First-principles data

Task: estimate the r²SCAN result for Mg3PBr3 [Pm-3m].
Answer: formation enthalpy -1.36 eV/atom

Q: What does GGA-PBEsol give for Al5 As1 Nb3 [No. 5]?
A: The formation enthalpy is -0.33 eV/atom.

Q: What does GGA-PBEsol give for Al1 As4 Au1 Ga2 [No. 121]?
A: The formation enthalpy is -0.13 eV/atom.

Task: estimate the r²SCAN result for LaCuBN [P4/nmm].
Answer: formation enthalpy -0.91 eV/atom

Task: estimate the SCAN result for Co1 La1 [No. 166] (remark: doubtful: it includes the strain energy of another functional's geometry).
Answer: formation enthalpy -0.01 eV/atom

Q: What does r2SCAN+rVV10 give for chalcopyrite NaPN₂ [No. 122]?
A: The formation enthalpy is -0.86 eV/atom.

Q: What does vdW-DF give for Cd1 Na2 S1 Sn1 Te3 [No. 8] (remark: doubtful: it includes the strain energy of another functional's geometry)?
A: The formation enthalpy is -0.60 eV/atom.

Q: What does rMS-RPBEl give for Ag2 Hg1 Se4 [No. 88]?
A: The formation enthalpy is 0.09 eV/atom.

Q: What does PET-MAD-S 1.6 (machine-learned potential) give for Li2PbS3 [Imm2]?
A: The formation enthalpy is -0.88 eV/atom.

Q: What does vdW-DF3-opt2 give for As1 Hg1 P1 [No. 156] (remark: doubtful: it includes the strain energy of another functional's geometry)?
A: The formation enthalpy is 0.07 eV/atom.

Q: What does DFT-LDA give for RuGe2 [C2/m]?
A: The formation enthalpy is -0.27 eV/atom.

Task: estimate the HSE result for Pb1 Se6 Sn2 Ta3 [No. 189].
Answer: formation enthalpy -0.71 eV/atom

Task: estimate the PET-OMat-S (machine-learned potential) result for Al3 Ni1 Pd2 [No. 123].
Answer: formation enthalpy -0.79 eV/atom

Task: estimate the HSE result for K1 Na2 Se4 V1 [No. 121].
Answer: formation enthalpy -1.06 eV/atom

Q: What does r²SCAN give for Cu2CdTiS4 [I-42m]?
A: The formation enthalpy is -0.88 eV/atom.

Task: estimate the OFR2 result for WNb2Mo3 [P4/mmm] (remark: doubtful: it includes the strain energy of another functional's geometry).
Answer: formation enthalpy -0.10 eV/atom

Q: What does GGA-PBEsol give for CaCd2PdPt [Cmcm]?
A: The formation enthalpy is -0.46 eV/atom.

Task: estimate the WC result for half-Heusler ZrRuTe.
Answer: formation enthalpy -0.68 eV/atom

Task: estimate the HSE result for MgRhNiIn [F-43m].
Answer: formation enthalpy -0.50 eV/atom

Task: estimate the MS-PBEl result for Ni1 Pd1 Sn2 [No. 123] (remark: doubtful: it includes the strain energy of another functional's geometry).
Answer: formation enthalpy -0.20 eV/atom

Task: estimate the PET-OMat-S (machine-learned potential) result for La2NdYPd4 [Cm].
Answer: formation enthalpy -0.84 eV/atom

Q: What does GGA-PBEsol give for Au2 Mg1 Sn2 Sr1 [No. 164]?
A: The formation enthalpy is -0.57 eV/atom.

Task: estimate the MACE-MPA-0 (machine-learned potential) result for Na2CrSnI6 [R3].
Answer: formation enthalpy -0.88 eV/atom

Q: What does PET-MAD-S 1.6 (machine-learned potential) give for Cu2 Ge1 Hg1 S2 Te2 [No. 42]?
A: The formation enthalpy is -0.23 eV/atom.